r2SCAN+U shifted to the HSE06 gap run on rhombohedral Cl6Cu2MnPb in No. 148 finished: refractive index for 589 nm light polarised normal to the c axis = 2.04, refractive index along the c axis at 589 nm = 1.93
r2SCAN+rVV10 run on trigonal Bi2S9Y4 in No. 165 finished: Pugh's ratio B/G = 2.93, longitudinal wave speed cL = 4.84 km/s, S-wave velocity VS = 2.34 km/s, vm = 2.63 km/s, Debye characteristic temperature = 265 K, minimum lattice thermal conductivity = 0.61 W m-1 K-1
r2SCAN+rVV10 run on monoclinic CuO4S in No. 11 finished: mh* (DOS) = 7.1 m0, effective density of states at the valence band edge at room temperature = 4.8e+20 per cm³, VB1–VB2 splitting in the spin channel of the VBM = 0.00 eV
r2SCAN meta-GGA run on hexagonal BaIn9Ru2 in No. 191, 99Ru Mössbauer spectrum finished: δ(Ru) relative to metallic Ru = -0.56 mm/s, Ru quadrupole coupling constant = 0.30 mm/s, EFG Vzz (Ru) = 3.93 ×10²¹ V/m², EFG asymmetry (Ru) = 0.00
r2SCAN+rVV10 run on monoclinic C6H4BClF3NO2 in No. 15 finished: shortest H–O distance = 0.98 Å, shortest C–H distance = 1.08 Å, shortest C–N distance = 1.32 Å, shortest C–F distance = 1.34 Å, shortest B–O distance = 1.35 Å, C–C nearest-neighbor distance = 1.38 Å
r2SCAN+rVV10 run on triclinic C9H15NO2 in No. 1 finished: number of 2p electrons per carbon atom in filled states = 2.8, mean energy of the filled carbon 2p states measured from the valence band edge = -4.53 eV, number of 1s electrons per hydrogen atom in filled states = 0.7, mean energy of the filled hydrogen 1s states measured from the valence band edge = -4.77 eV, number of 2p electrons per oxygen atom in filled states = 4.6, mean energy of the filled oxygen 2p states measured from the valence band edge = -3.01 eV
r2SCAN meta-GGA run on monoclinic As2ClLa5O10 in No. 12 finished: number of 4p electrons per arsenic atom in filled states = 1.8, mean energy of the filled arsenic 4p states measured from the valence band edge = -3.67 eV, number of 2p electrons per oxygen atom in filled states = 4.8, mean energy of the filled oxygen 2p states measured from the valence band edge = -2.23 eV, number of 3p electrons per chlorine atom in filled states = 5.5, mean energy of the filled chlorine 3p states measured from the valence band edge = -2.22 eV
r2SCAN meta-GGA run on orthorhombic CoFeIrNi in No. 47 (remark: metallic, and in good metals electrons carry most of the heat) finished: Pugh's ratio B/G = 2.38, longitudinal wave speed cL = 5.21 km/s, S-wave velocity VS = 2.70 km/s, vm = 3.03 km/s, Debye characteristic temperature = 393 K, minimum lattice thermal conductivity = 1.1 W m-1 K-1
r2SCAN meta-GGA run on orthorhombic AuCaSn in No. 44 finished: EFG Vzz (Sn) = 15.1 ×10²¹ V/m², EFG asymmetry (Sn) = 0.02
HSE06 hybrid DFT run on triclinic Mo2RuSe4 in No. 2 finished: calculated bandgap = 1.1 eV [observed: Mo2RuSe4 (Chevrel phase, R-3): band gap = 1.3 eV]
r2SCAN+rVV10 run on NaCu2RuCl8 in P-1 finished: calculated direct band gap = 0.13 eV
r2SCAN meta-GGA run on rhombohedral AgF6Zn in No. 148 finished: net magnetic moment μ = 0.0 μ_B/atom
r2SCAN+U run on monoclinic CrPO4·H2O in No. 15 finished: average spin moment per Cr atom including induced moments = 3 μ_B
r2SCAN meta-GGA run on orthorhombic Au4Cu3Mg in No. 51 finished: average interband ε₂ between 800 and 2500 nm = 40
r2SCAN meta-GGA run on monoclinic K2O7W2 in No. 14 finished: a-axis hole mass mh,a = 0.96 m0
r2SCAN+rVV10 shifted to the HSE06 gap run on triclinic C8H6EuNO8 in No. 2 finished: direct-transition absorption onset at α = 1 × 10⁴ cm⁻¹ = 2.82 eV, calculated absorption onset energy minus bandgap = 0.01 eV, direct-transition absorption onset at α = 10 × 10⁴ cm⁻¹ = 3.00 eV, α_direct at λ = 589 nm = 0.00 per μm, ideal solar cell efficiency for a 0.5 μm thick absorber with direct absorption only = 6.7 %